formula  symmetry  method  volume [Å³ per atom]
K4CuCl5  #12  r2SCANh  30
Zn2AlO3F  #76  r2SCAN  10